DFT results

* Al$_6$F$_{21}$NaRb$_2$ (C2), Al-on-Na antisite: DFT-HSE06 (remark: further charges may be stable; By its imaginary polar vibration the perfect crystal would distort at 0 K, and these numbers are for the undistorted form) (2+/0) level relative to the valence band maximum 7.45 eV, (2+/0) level's depth below the conduction band minimum 2.11 eV